Li$_4$ScNp$_3$S$_8$ [No. 166] by DFT (r2SCAN) -> mean atomic volume 20.8 Å3/atom
BaCoPuSe$_3$ [No. 63] by r2SCAN+rVV10 -> mean atomic volume 26.3 Å3/atom
BaCdCl$_4$ [No. 125] by r2SCAN+rVV10 -> mean atomic volume 29.0 Å3/atom
Ba$_2$Mg$_{12}$Zn$_5$ [No. 166] by DFT (r2SCAN) -> mean atomic volume 23.3 Å3/atom
Ti$_6$MnSb$_2$ [No. 189] by DFT (r2SCAN) -> mean atomic volume 17.7 Å3/atom
Sc$_4$Ni$_2$PdAg [No. 166] by DFT (r2SCAN) -> mean atomic volume 17.3 Å3/atom
TlCrSnBr$_6$ [No. 149] by r2SCAN+U+rVV10 -> mean atomic volume 33.5 Å3/atom
NiSbO$_2$ [No. 20] by r2SCAN+U -> mean atomic volume 13.9 Å3/atom